First-principles data

We ran r2SCAN on Be5Sc [P6/mmm] (-0.5% biaxial strain in the (0001) plane) and found that its calculated band gap is 0.00 eV. When Cs2AuPBr6 [P4/mmm, #123] is calculated with r2SCAN, the calculated band gap is 0.00 eV. When WMo3Te8 [Pm, #6] is calculated with LDA (VWN), the density of states within about 0.4 eV of the Fermi level is 0.354 states/eV per atom. When SnGeTi2O8 [P3, #143] (at 6 GPa) is calculated with rigid-ion Morse (force field), the volume is 19.4 Å³/atom. We ran SCAN on BiRuTi2O6 [R3, #146] (at 5 GPa) and found that its density of states within about 0.2 eV of the Fermi level is 0.256 states/eV per atom. We ran PBEsol on Hf2TiCN2 [I4/mmm, #139] and found that its energy of formation is -1.67 eV/atom. When Ag5CuSn2 [Pm, #6] (+1% uniaxial strain along [010]) is calculated with r2SCAN, the calculated band gap is 0.00 eV. When hexagonal close-packed Ru (+1% biaxial strain in the (0001) plane) is calculated with LDA, the density of states within about 0.2 eV of the Fermi level is 0.772 states/eV per atom and the mean Fermi velocity is 6.928 10⁵ m/s. We ran PET-OMAD-S (machine-learned potential) on NaMo3O9 [P6/mmm, #191] and found that its bulk modulus is 165 GPa. We ran PBEsol on Bi2RuScO6 [P4/mmm, #123] and found that its energy of formation is -1.54 eV/atom. We ran PBE+U on Ni2Ag2F7 [C2/m, #12] and found that its lattice constant a is 12.97 Å, its lattice constant b is 7.296 Å, its lattice constant c is 7.403 Å and its β of the conventional cell is 124.8 °. When corundum-type V2O3 (+2% uniaxial strain along [1-100]) is calculated with PBE, the net moment is 0.00 μB/atom. When Pb2CuTeO6 [I4/m, #87] (-1% biaxial strain in the (001) plane) is calculated with r2SCAN (remark: doubtful), the mean electron mass is 1.81 m_e. We ran PBEsol on NiFe2 [Fm-3m, #225] and found that its density of states within about 0.2 eV of the Fermi level is 1.102 states/eV per atom, its mean Fermi velocity is 2.665 10⁵ m/s, its spin polarisation near the Fermi level is -74.15 %, its largest spin moment on one atom is 2.759 μB, its elastic constant C11 is 180.3 GPa and its elastic constant C12 is 140.8 GPa. We ran revPBE+SOC on KMgYN2 [P-4m2, #115] (at 4 GPa) and found that its mean electron mass is 0.35 m_e. We ran PBEsol on GeCSi6 [Cm, #8] and found that its density of states within about 0.2 eV of the Fermi level is 0.105 states/eV per atom. We ran PBEsol on MgCdZnO3 [Cm] and found that its shortest distance from Mg to its first shell of neighbours is 1.964 Å and its longest distance from Mg to its first shell of neighbours is 1.976 Å. When CuScO2 [P63/mmc, #194] (on the lattice of CuGaO2) is calculated with PBE (remark: without LO-TO splitting), the top optical phonon is 793 cm-1. When SiGe [P3m1, #156] is calculated with PET-OMat-S (machine-learned potential), the elastic constant C44 is 44.23 GPa. We ran LDA on In2ClI [Amm2, #38] and found that its calculated band gap is 0.93 eV. Experimentally, Ag (Fm-3m) has a bulk modulus of 103.6 GPa (fcc, 298 K). When Ag [Fm-3m] is calculated with PBE, the bulk modulus is 93 GPa. We ran r2SCAN on Sr2OBr2 [Cmmm, #65] (on the lattice of Sr2OCl2) and found that its calculated band gap is 3.54 eV. We ran PBE+U on Ag2VAsO6 [P-1, #2] and found that its energy of formation is -1.51 eV/atom. We ran PBEsol on YbZn2Sb2 [P-3m1, #164] (on the lattice of YbMg2Sb2) and found that its mean distance to the nearest neighbour is 2.876 Å and its mean distance from the Zn site to its 4 nearest neighbours is 2.786 Å.